Q: What does SevenNet-0 (machine-learned potential) give for trigonal MnNi3Ga2 [P-3m1] (-1.5% isotropic strain within the (0001) plane)?
A: The E(ε) − E(0) is 4.932 meV per atom and the mean in-plane normal stress in the tension-positive convention is -4.389 GPa.